| formula | space group | system | functional | result |
|---|---|---|---|---|
| tetragonal ZnIn₂GeAs₄ | I4̄2m | temperature: 300, grain: 20, mass of: Zn, mass: 112.4 | Boltzmann equation in r2SCAN+rVV10, with Zn's mass set to 112.4 | share of κ_lat due to interband phonon tunnelling at 300 K (r2SCAN, Boltzmann equation, mass substitution on one element) 0.77 %; four-phonon contribution to the total scattering rate of heat-carrying phonons at 300 K with one element's mass modified (BTE, r2SCAN) 11.3 %; phonon mean free path at 50% cumulative lattice thermal conductivity at 300 K (BTE, r2SCAN, one element's mass changed) 291.1 nm; κph,a (300 K, r2SCAN BTE, modified mass for one atomic species) 12.27 W/mK; phonon thermal conductivity along the b axis at T = 300 K from r²SCAN Boltzmann transport calculations with the mass of one atomic species modified 12.27 W/mK; lattice thermal conductivity along the c axis at 300 K (BTE, r2SCAN, one element's mass modified) 11.62 W/mK |
| monoclinic AlNbO₄ (aluminum niobium oxide) | P2/c | - | HSE | electronic contribution to the dielectric constant 4.35; lowest zone-center optical phonon frequency 156 cm⁻¹; max. Gamma-point phonon frequency (incl. LO/TO splitting) 894 cm⁻¹ |
| tetragonal MgCd₃S₄ (magnesium cadmium sulfide) | I4̄2m | - | HSE | calculated Eg 2.70 eV |
| L12 LaSn3 | Pm-3m | - | r2SCAN+rVV10 | calculated density 7.55 g/cm3; energy above the convex hull of competing phases -9 meV per atom; energy of cohesion 4.27 eV atom⁻¹; density of states at the Fermi level 0.70 per eV per atom |
| Ba2Ga3Sn | Pmm2 | (110) surface | r²SCAN | work function 3.13 eV |
| Ni3PtAl4 | P4/mmm | (001) surface, no spin | r²SCAN | specific surface energy 1.88 J m⁻² |
| orthorhombic Sc₅As₄S | Immm | - | r²SCAN | lowest principal plasma energy 3.41 eV; intermediate principal plasma energy normalized to the largest 0.96; integrated solar absorptance A_sol of an optically flat surface 60 %; visible light transmission (VLT) at 200 nm film thickness 0.00 %; −ε1/ε2 at 555 nm 0.00; reflectance (555 nm) 39 % |
| tetragonal Hg₂SnSiP₄ | I4̄ | - | HSE | calculated Eg 1.18 eV |
| In5As3S3 | Pmm2 | - | r²SCAN | phonon MFP at 50% of cumulative κL at 300 K from the Boltzmann transport equation with r2SCAN 96.5 nm; κL (avg., isotopically pure, 300 K, r2SCAN-BTE) 4.97 W/mK; 4ph scattering rate Γ_4ph normalised by the total rate for heat-carrying modes at 300 K (BTE with r2SCAN force constants) 30.5 % |
| monoclinic Nd₂MgNiO₆ (neodymium magnesium nickel oxide) | P2₁/c | - | r2SCAN+U | ΔHf -2.79 eV atom⁻¹ |
| Ti6Ge5 | Ibam | - | r²SCAN | modulus of rigidity (G) 93 GPa; tensile modulus 227 GPa |
| rhombohedral Y₃C (yttrium carbide) | R3̄m | - | rev-vdW-DF2 | cell volume per atom 25.0 Å^3/atom |